Calculated properties

According to r2SCAN+SOC, Sr2Bi2O5 (space group Pnma) has an energy separation of the spin-split valence bands of 0.00 meV, a linear spin-splitting coefficient for holes of 0.00 eV Å, a conduction-band spin splitting Δ_c of 0.00 meV and a spin-splitting coefficient α_CB of 0.00 eV Å.